First-principles data

DD-PBE0 on HSE06 geometries run on wurtzite gallium nitride, vacancy–arsenic defect pair (VN–AsN), charge 0, spin 1/2, about Cs symmetry, nucleus: Ga with 4 N at 1.92 to 1.94 Å, 6.19 Å from the atom with the most spin (remark: the isotropic part lacks core polarization) finished: ⁶⁹Ga isotropic hyperfine coupling = 58.5 MHz, ⁶⁹Ga anisotropic hyperfine parameter b (A∥ = a + 2b) = 5.02 MHz